Simulation summary

Li4BaAs2 (space group R-3m), Si substituting for As, 1 in 14
functional: N12
substitution energy E_sub: 2.43 eV

V2Sn (space group I4/mmm), (100) surface, 6.5 Å film
functional: DFT (LDA)
remark: doubtful
density of states N(E) averaged over approximately E_F ± 0.2 eV: 1.180 states/eV per atom

CrRhNi2 (space group F222), neutral Ni vacancy (site 2 of 2), 32-atom supercell
functional: DFT-PBEsol
remark: doubtful
net magnetic moment of the simulation cell (spin only): 0.000 μ_B

Hf3Sn2S2Se8 (space group P-3m1), Sn-site Sb, 1-in-6 replacement
functional: SevenNet-0+D3(BJ) (machine-learned potential)
substitution energy E_sub: 0.69 eV